Formula & Space group & System & Method & Result \\
\hline
Mg2HfPt3 & P-3m1 & (10-10) surface, 11.8 Å film & r2SCAN & average distance from each atom to its closest neighbor 2.670 Å; separation of the film's two opposite outermost atomic planes 10.46 Å; minimum interatomic distance 2.554 Å \\
Ag8 Au2 Zn1 & C2/m, No. 12 & (110) surface, film thickness 7.8 Å & r2SCAN & average distance from each atom to its closest neighbor 2.784 Å; separation of the film's two opposite outermost atomic planes 7.125 Å; minimum interatomic distance 2.710 Å \\
Ba1 Pt1 Si1 Sr1 & - & (11-20)-oriented slab, thickness ≈ 11 Å, indices referred to the ordered cell, Ca substituted for the outermost Ba & PBEsol & average distance from each atom to its closest neighbor 2.730 Å; geometric thickness (center to center of the outermost atoms) 8.656 Å; nearest-neighbor distance between a substituted site and the rest of the film 2.924 Å \\
Cd1 Se1 & P42/mnm, No. 136 & (101) surface, film thickness 11.2 Å & HSE06 & average distance from each atom to its closest neighbor 2.585 Å; separation of the film's two opposite outermost atomic planes 9.492 Å; minimum interatomic distance 2.546 Å \\
Co1 Ga1 Ge1 & P4/nmm, No. 129 & (100) surface, film thickness 9.8 Å & PBEsol & average distance from each atom to its closest neighbor 2.360 Å; separation of the film's two opposite outermost atomic planes 8.304 Å; minimum interatomic distance 2.277 Å \\
La2 P2 Pt1 Rh1 & P-6m2, No. 187 & (11-20) surface, film thickness 8.3 Å & r2SCAN & average distance from each atom to its closest neighbor 2.562 Å; separation of the film's two opposite outermost atomic planes 6.438 Å; minimum interatomic distance 2.302 Å \\
MoRh2Zn & P4/mmm & (110) surface, 3.9 Å film & r2SCAN & average distance from each atom to its closest neighbor 2.560 Å; separation of the film's two opposite outermost atomic planes 2.129 Å; minimum interatomic distance 2.536 Å \\
Ca2 F2 S1 & - & (11-20)-oriented slab, thickness ≈ 10 Å, indices referred to the ordered cell, Sr substituted for the outermost Ca & PBEsol & average distance from each atom to its closest neighbor 2.425 Å; geometric thickness (center to center of the outermost atoms) 8.086 Å; nearest-neighbor distance between a substituted site and the rest of the film 2.335 Å \\